Simulation summary

hybrid DFT (HSE06) run on ZrNiP (P63/mmc) finished: density of states within about 0.2 eV of the Fermi energy = 0.427 states/eV per atom
SCAN+rVV10 run on Si7C (Amm2) finished: density of states within about 0.2 eV of the Fermi energy = 0.059 states/eV per atom
TPSS run on β-elemental tin (#141), -3% [110] uniaxial strain finished: density of states within about 0.2 eV of the Fermi energy = 0.475 states/eV per atom, average Fermi velocity = 12.65 10⁵ m/s
BLYP run on YCuAl₅ (#123) finished: density of states within about 0.2 eV of the Fermi energy = 0.387 states/eV per atom
optB88-vdW run on RuNiIr (#107), lattice fixed to that of RuNiCu finished: density of states within about 0.2 eV of the Fermi energy = 1.320 states/eV per atom, average Fermi velocity = 3.789 10⁵ m/s
DFT (LDA) run on Ca2PtPd (Fm-3m) finished: density of states within about 0.2 eV of the Fermi energy = 0.237 states/eV per atom, average Fermi velocity = 5.338 10⁵ m/s
vdW-DF3-opt2 run on InGa3P2Bi2 (Pm) finished: density of states within about 0.2 eV of the Fermi energy = 0.137 states/eV per atom
hybrid DFT (HSE06) run on La₂NiGa₃ (#25) finished: density of states within about 0.2 eV of the Fermi energy = 0.512 states/eV per atom
DFT (PBEsol) run on Mn2AlGe (I4mm) finished: density of states within about 0.2 eV of the Fermi energy = 0.630 states/eV per atom, average Fermi velocity = 2.030 10⁵ m/s
DFT (LDA) run on CoTe5 (P2/m) finished: density of states within about 0.2 eV of the Fermi energy = 0.625 states/eV per atom
DFT (r2SCAN) run on antiperovskite Sc₃InN (#221), -1% [111] uniaxial strain finished: density of states within about 0.2 eV of the Fermi energy = 0.471 states/eV per atom, E(ε) − E(0) = 1.189 meV per atom, applied uniaxial stress (σ > 0 for tension) = -2.199 GPa
DFT (PBEsol) run on Sc₂MnAuC (#123), P = 6 GPa (remark: not the ground state) finished: density of states within about 0.2 eV of the Fermi energy = 0.677 states/eV per atom, largest atomic spin magnetic moment = 0.000 μ_B, spin polarization near the Fermi level = -13.82 %
DFT (PBEsol) run on Mg2ScZrAu2Ag2 (P-4m2) finished: density of states within about 0.2 eV of the Fermi energy = 0.582 states/eV per atom, G_Hill = 34.33 GPa, VRH Young's modulus = 92.88 GPa, elastic modulus C11 = 171.4 GPa, elastic modulus C12 = 49.83 GPa, elastic modulus C13 = 92.45 GPa
r2SCAN+SOC run on In₂Al₂As₃Bi (#160) finished: density of states within about 0.2 eV of the Fermi energy = 0.073 states/eV per atom
optB88-vdW run on V₃Ru (#71) finished: density of states within about 0.2 eV of the Fermi energy = 0.678 states/eV per atom, average Fermi velocity = 4.420 10⁵ m/s
AM05 run on Ga₂Al₂N₃P (#156), +1.6% [11̄00] uniaxial strain finished: density of states within about 0.2 eV of the Fermi energy = 0.064 states/eV per atom
DFT (PBEsol) run on Ta₂VMoGa₂ (#115), lattice fixed to that of Hf₂VMoGa₂ finished: density of states within about 0.2 eV of the Fermi energy = 0.431 states/eV per atom
HISS run on YRu2Ge2 (I4/mmm), on the lattice of CaRu2Ge2 finished: density of states within about 0.2 eV of the Fermi energy = 0.316 states/eV per atom
r2SCAN+D3(BJ) run on In2Bi2S5 (P-3m1), on the lattice of In2Bi2Se5 finished: density of states within about 0.2 eV of the Fermi energy = 0.231 states/eV per atom
r2SCAN-L run on TiCuGa₂ (#123) finished: density of states within about 0.2 eV of the Fermi energy = 0.413 states/eV per atom, average Fermi velocity = 4.859 10⁵ m/s
HISS run on Al₂B (#164) finished: density of states within about 0.2 eV of the Fermi energy = 0.212 states/eV per atom
DFT (PBEsol) run on Y2Au2Sn (Immm), on the lattice of Y2Pt2Sn finished: density of states within about 0.2 eV of the Fermi energy = 0.693 states/eV per atom, Drude ħω_p (rms average over x, y and z) = 4.114 eV, direction-averaged ρλ = 14.82 10⁻¹⁶ Ω m²
optB88-vdW run on NbZrC (#156) finished: density of states within about 0.2 eV of the Fermi energy = 0.973 states/eV per atom, average Fermi velocity = 2.806 10⁵ m/s
N12 run on LaTeSe₂O (#129) finished: density of states within about 0.2 eV of the Fermi energy = 0.154 states/eV per atom